DFT results

1. Ca<sub>2</sub>HfZrO<sub>6</sub> in P4/mmm: DFT-r2SCAN electron band mass 0.53 m_e
2. FeGa3 in P42/mnm, -1.2% biaxial strain in the (001) plane: DFT-PBEsol electron band mass 0.83 m_e
3. Ca2OI2 in Cmmm: DFT-PBE electron band mass 0.69 m_e
4. HfSiO<sub>4</sub> in P-3m1: DFT (LDA) electron band mass 0.79 m_e